| formula | case | method | remark | isotropic ²⁹Si hyperfine coupling a [MHz] | axial ²⁹Si hyperfine coupling b (A∥ = a + 2b) [MHz] |
|---|---|---|---|---|---|
| Si (silicon) | Ge_Si-C_i pair, charge +1, spin 1/2, about Cs symmetry, nucleus: Si with 4 Si at 2.34 to 2.36 Å, 3.28 Å from the atom with the most spin, mean of 2 alike | r2SCAN on HSE06 geometries | sensitive to the k-mesh; rough, as it's sensitive to the k-mesh; the isotropic part lacks core polarization | -28.4 | -5.02 |